First-principles data

* TaMoN in P4/nmm, at 6 GPa: r²SCAN unit-cell parameter a 3.064 Å, length of lattice vector c 7.775 Å, density ρ 13.23 g cm⁻³, average nearest-neighbor distance 2.184 Å, shortest Mo nearest-neighbour distance 2.179 Å, d_max from Mo to its first coordination shell 2.179 Å [observed: TaMoN (Z phase, filled θ-CuTi type, P4/nmm) at ambient pressure: a = 3.081, c = 7.8 Å]
* C10H8Br2F2Sb2Pt in P-1, +2% biaxial strain parallel to (100): HSE06+D3 theoretical bandgap 0.9 eV